Crystal  Symmetry  Case  Theory  Lattice strain Δd/d_0 of the (001) planes [%]
tetragonal KInSe2  I-42d  under biaxial strain of -1% in the (001) plane  PBE  2.256
TaNbRu2  P4/mmm  -3.6% biaxial strain in the (001) plane  PBE  4.248
tetragonal lanthanum copper oxyselenide (LaCuOSe)  P4/nmm  under biaxial strain of -2.4% in the (001) plane  PBEsol  2.888
ZrTiSe4  I-4m2  +4.5% biaxial strain in the (001) plane  LDA  -3.356
L10 NiZn  P4/mmm  under biaxial strain of -2.4% in the (001) plane  PBE  3.624
tetragonal Ti2NbN3  I4/mmm  under biaxial strain of -1.2% in the (001) plane  PBEsol  0.460
tetragonal Cu2InAlS4  I-4  under biaxial strain of +2% in the (001) plane  PBE  -2.499
TaNbSe8  P422  +1.6% biaxial strain in the (001) plane  PBE  -0.321